Simulation summary

- gaseous ZrCl(NMe2), name: chloro(dimethylamido)zirconium: ωB97M-V//ωB97X-D3(BJ) (remark: a ground state's spin is unsure) weight of Zr-centered 5s orbitals in the vertical-ionization hole orbital 52 %, weight of Zr-centered 4d orbitals in the vertical-ionization hole orbital 39 %, proportion of the orbital losing an electron on vertical ionization that is not described by the free atoms' occupied shells 6 %, rms radius of the hole orbital for vertical ionization 1.9 Å
- gaseous ZrHF, name: fluorohydridozirconium: ωB97M-V//ωB97X-D3(BJ) weight of Zr-centered 5s orbitals in the vertical-ionization hole orbital 54 %, weight of Zr-centered 4d orbitals in the vertical-ionization hole orbital 38 %, proportion of the orbital losing an electron on vertical ionization that is not described by the free atoms' occupied shells 7 %, rms radius of the hole orbital for vertical ionization 1.8 Å
- gaseous ZrCp(OH), name: (cyclopentadienyl)(hydroxo)zirconium: ωB97M-V//ωB97X-D3(BJ) weight of Zr-centered 5s orbitals in the vertical-ionization hole orbital 50 %, weight of Zr-centered 4d orbitals in the vertical-ionization hole orbital 45 %, rms radius of the hole orbital for vertical ionization 1.9 Å
- gaseous ZrF(NMe2), name: (dimethylamido)fluorozirconium: ωB97M-V//ωB97X-D3(BJ) (remark: a ground state's spin is unsure) weight of Zr-centered 5s orbitals in the vertical-ionization hole orbital 59 %, weight of Zr-centered 4d orbitals in the vertical-ionization hole orbital 31 %, proportion of the orbital losing an electron on vertical ionization that is not described by the free atoms' occupied shells 8 %, rms radius of the hole orbital for vertical ionization 1.9 Å
- gaseous Zr(NEtMe), name: (ethylmethylamido)zirconium: ωB97M-V//ωB97X-D3(BJ) (remark: a ground state's spin is unsure) weight of Zr-centered 5s orbitals in the vertical-ionization hole orbital 86 %, weight of Zr-centered 4d orbitals in the vertical-ionization hole orbital 9 %, rms radius of the hole orbital for vertical ionization 2.1 Å